Pd at the Σ9 (114)[1-10] symmetric tilt grain boundary in fcc Cu, substituting for Cu on the boundary plane, one solute atom per 1.08 nm² / r2SCAN (remark: this method missed its lab check) / segregation energy relative to a substitutional site in bulk Cu (negative = favorable segregation): 0.05 eV